At the DFT-r2SCAN level, B_i^{0} in Ta2VN3 (P-6m2) (simulation box of 24 atoms) shows an average DOS within approximately ±0.4 eV of the Fermi level of 0.322 states/eV per atom.
According to PET-OMat-S (machine-learned potential), Ti2NbSn (Cmcm) has a cell volume per atom of 18.2 Å³/atom.